DFT results

an N vacancy near the interface of SiO2 on the polar faces of GaN, 5.9 Å into the GaN from interface 2, the N face, (000-1), of GaN against SiO2, at a site bonded to 4 Ga by HSE06 hybrid DFT (remark: one site in one model; this method missed its lab check) -> 69Ga isotropic hyperfine interaction at the main spin-bearing atom, charge state 0 929.1 MHz
Ga on As's site near the interface of pseudomorphic Al0.25Ga0.75As on GaAs(001), 4.9 angstroms inside the Al<sub>0.25</sub>Ga<sub>0.75</sub>As from interface 1, at a site with 1 Al and 3 Ga bonds by HSE06 hybrid DFT (remark: one site in one model; this method missed its lab check) -> 69Ga isotropic hyperfine interaction at the main spin-bearing atom, charge state 0 -83.8 MHz
missing O atom with 2 H atoms added, near the boundary of amorphous SiO<sub>2</sub> on amorphous InGaZnO<sub>4</sub>, distance from interface 1 into the amorphous InGaZnO<sub>4</sub>: 6.4 Å by HSE06 hybrid DFT (remark: one site in one model; the passivant doesn't stay bonded at the defect; its depth differs with its charge; this method missed its lab check) -> 69Ga isotropic hyperfine interaction at the main spin-bearing atom, charge state +3 1863.9 MHz
an O vacancy near the interface of amorphous HfO2 on amorphous InGaZnO4, 0.8 Å into the amorphous HfO2 from interface 1, at a site bonded to 1 Ga + 2 Hf + 1 Zn by HSE06 hybrid DFT (remark: one site in one model; this method missed its lab check) -> 69Ga isotropic hyperfine interaction at the main spin-bearing atom, charge state +1 3604.2 MHz